First-principles data

Heusler SnCuRh2, (111) surface, a half layer of Cu termination above Rh
functional: DFT-r2SCAN
outward relaxation of surface Cu atoms relative to the slab center: -0.20 Å

zircon-type CrYO4, (101) surface, O termination above CrO and 2 O
functional: DFT-r2SCAN
workfunction: 5.54 eV

RhSF (P3m1), S monovacancy (VS)
functional: DFT-HSE06
remark: further charges may be stable
(0/−1) thermodynamic transition level above the valence band edge: 0.66 eV
(0/−1) thermodynamic transition level below the conduction band edge: 1.39 eV
(−1/−2) thermodynamic transition level above the valence band edge: 1.88 eV
(−1/−2) thermodynamic transition level below the conduction band edge: 0.17 eV

bixbyite In2O3, migration of the Si_In–V_In pair, 2- charge state
functional: DFT-r2SCAN
migration energy (E_m) for three-dimensional transport: 2.04 eV
energy of the highest-lying transition state in which the impurity atom moves: 1.97 eV